Computed values

formula; symmetry; case; theory; result
CdTe0.743Se0.257; #216; statistically disordered mixed crystal; r2SCAN+rVV10; volume 32.9 Å³/atom
FeO4Sr2; #139; neutral V_Sr, strontium chemical potential at its upper limit; r2SCAN+U; "unrelaxed formation energy 9.00 eV; change of net moment -2 μB"